First-principles data

ThLi2K2Te4 [#12] | r2SCAN+rVV10 | mean Bader basin volume (K): 23.4 Å³ | mean Bader basin volume (Li): 3.9 Å³ | mean Bader basin volume (Th): 23.9 Å³ | mean Bader basin volume (Te): 53.8 Å³
NiFe5Hf6 [#71] | r2SCAN | mean Bader basin volume (Hf): 14.0 Å³ | mean Bader basin volume (Fe): 17.1 Å³ | mean Bader basin volume (Ni): 17.3 Å³
InPt4Sr2Ge3 [#115] | r2SCAN | mean Bader basin volume (Sr): 17.9 Å³ | mean Bader basin volume (Pt): 24.9 Å³ | mean Bader basin volume (In): 18.4 Å³ | mean Bader basin volume (Ge): 17.0 Å³
Ga3Au8Sr3 [#12] | r2SCAN | mean Bader basin volume (Sr): 18.0 Å³ | mean Bader basin volume (Au): 25.4 Å³ | mean Bader basin volume (Ga): 15.4 Å³
GaCuTe4Cl4 [#14] | r2SCAN+rVV10 | mean Bader basin volume (Cu): 15.7 Å³ | mean Bader basin volume (Ga): 10.9 Å³ | mean Bader basin volume (Te): 33.8 Å³ | mean Bader basin volume (Cl): 31.6 Å³
IrSc3Ge3 [#62] | r2SCAN | mean Bader basin volume (Sc): 11.7 Å³ | mean Bader basin volume (Ir): 25.1 Å³ | mean Bader basin volume (Ge): 21.9 Å³
Yb4AmO(BO3)3 [Cm] | r2SCAN | mean Bader basin volume (Yb): 14.4 Å³ | mean Bader basin volume (Am): 20.7 Å³ | mean Bader basin volume (B): 1.7 Å³ | mean Bader basin volume (O): 15.0 Å³
Zn7Sr3Ba2 [#189] | r2SCAN | mean Bader basin volume (Ba): 34.2 Å³ | mean Bader basin volume (Sr): 23.6 Å³ | mean Bader basin volume (Zn): 32.4 Å³
CrPaCl6 [C2/m] | r2SCAN+U+rVV10 | mean Bader basin volume (Cr): 11.4 Å³ | mean Bader basin volume (Pa): 19.8 Å³ | mean Bader basin volume (Cl): 30.5 Å³
LaSc2Ga4 [Immm] | r2SCAN | mean Bader basin volume (La): 22.8 Å³ | mean Bader basin volume (Sc): 13.4 Å³ | mean Bader basin volume (Ga): 25.7 Å³
BeO [#136] | r2SCAN | mean Bader basin volume (Be): 1.4 Å³ | mean Bader basin volume (O): 12.9 Å³
Ac2SiCl2 [#164] | r2SCAN+rVV10 | mean Bader basin volume (Ac): 27.1 Å³ | mean Bader basin volume (Si): 42.0 Å³ | mean Bader basin volume (Cl): 30.0 Å³
Sr2Pd2In [C2/c] | r2SCAN | mean Bader basin volume (Sr): 20.4 Å³ | mean Bader basin volume (Pd): 28.7 Å³ | mean Bader basin volume (In): 30.2 Å³
CuLi2Br4 [#12] | r2SCAN+U | mean Bader basin volume (Li): 3.9 Å³ | mean Bader basin volume (Cu): 12.2 Å³ | mean Bader basin volume (Br): 35.3 Å³
PdUAs2 [#129] | r2SCAN | mean Bader basin volume (U): 19.6 Å³ | mean Bader basin volume (Pd): 16.6 Å³ | mean Bader basin volume (As): 20.6 Å³
Rh4HfY3 [#123] | r2SCAN | mean Bader basin volume (Y): 14.5 Å³ | mean Bader basin volume (Hf): 13.4 Å³ | mean Bader basin volume (Rh): 24.3 Å³
Ga2Au2Ba3 [#71] | r2SCAN | mean Bader basin volume (Ba): 31.0 Å³ | mean Bader basin volume (Au): 38.8 Å³ | mean Bader basin volume (Ga): 25.7 Å³
C16H14F6N4O6S2Te2 [#2] | r2SCAN+rVV10 | mean Bader basin volume (F): 14.6 Å³
SrNi(CN)4·5H2O [#12] | r2SCAN+rVV10 | mean Bader basin volume (Sr): 16.6 Å³ | mean Bader basin volume (Ni): 12.1 Å³ | mean Bader basin volume (C): 11.0 Å³ | mean Bader basin volume (O): 18.3 Å³ | mean Bader basin volume (N): 19.6 Å³ | mean Bader basin volume (H): 2.2 Å³
InSnBF6 [#5] | r2SCAN+rVV10 | mean Bader basin volume (In): 36.6 Å³ | mean Bader basin volume (Sn): 25.4 Å³ | mean Bader basin volume (B): 1.0 Å³ | mean Bader basin volume (F): 15.6 Å³
Al2Ga4La [#71] | r2SCAN | mean Bader basin volume (La): 22.8 Å³ | mean Bader basin volume (Ga): 23.2 Å³ | mean Bader basin volume (Al): 13.3 Å³
PSeS3 [#14] | r2SCAN+rVV10 | mean Bader basin volume (P): 11.6 Å³ | mean Bader basin volume (Se): 27.1 Å³ | mean Bader basin volume (S): 29.8 Å³
SnAu4Mn [#123] | r2SCAN | mean Bader basin volume (Mn): 11.6 Å³ | mean Bader basin volume (Au): 20.4 Å³ | mean Bader basin volume (Sn): 17.4 Å³
Tl3Mn2ScTe6 [C2/m] | r2SCAN+rVV10 | mean Bader basin volume (Tl): 29.5 Å³ | mean Bader basin volume (Mn): 13.7 Å³ | mean Bader basin volume (Sc): 11.9 Å³ | mean Bader basin volume (Te): 37.2 Å³
C14H13NO4S [#4] | r2SCAN+rVV10 | mean Bader basin volume (C): 10.3 Å³ | mean Bader basin volume (H): 5.6 Å³ | mean Bader basin volume (O): 18.1 Å³ | mean Bader basin volume (N): 12.8 Å³ | mean Bader basin volume (S): 5.6 Å³
Ti2CuGa3 [Fmmm] | r2SCAN | mean Bader basin volume (Ti): 11.4 Å³ | mean Bader basin volume (Cu): 15.0 Å³ | mean Bader basin volume (Ga): 17.1 Å³
Zr2RhPd [Pmc21] | r2SCAN | mean Bader basin volume (Zr): 14.3 Å³ | mean Bader basin volume (Rh): 23.0 Å³ | mean Bader basin volume (Pd): 22.5 Å³
Pd(BF4)F [C2/c] | r2SCAN+rVV10 | mean Bader basin volume (Pd): 16.5 Å³ | mean Bader basin volume (B): 1.0 Å³ | mean Bader basin volume (F): 13.8 Å³
InYbRbTe3 [#63] | r2SCAN+rVV10 | mean Bader basin volume (Rb): 29.9 Å³ | mean Bader basin volume (Yb): 17.9 Å³ | mean Bader basin volume (In): 23.1 Å³ | mean Bader basin volume (Te): 49.1 Å³
Bi2InFr3 [#72] | r2SCAN+rVV10 | mean Bader basin volume (Fr): 49.4 Å³ | mean Bader basin volume (In): 27.9 Å³ | mean Bader basin volume (Bi): 59.0 Å³
Ir4PdIn5 [P4/mmm] | r2SCAN | mean Bader basin volume (Pd): 18.3 Å³ | mean Bader basin volume (Ir): 19.9 Å³ | mean Bader basin volume (In): 14.2 Å³
In2Sr3Ge2 [#71] | r2SCAN | mean Bader basin volume (Sr): 22.2 Å³ | mean Bader basin volume (In): 33.1 Å³ | mean Bader basin volume (Ge): 40.9 Å³